DFT results

dissociative ionization of gaseous IrCl(NH2) to IrCl⁺ + NH2 + 2e⁻ by electron impact by ωB97M-V//ωB97X-D3(BJ) (remark: not checked against measurements; a ground state's spin is unsure) => thermodynamic threshold (T = 0 K) 12.39 eV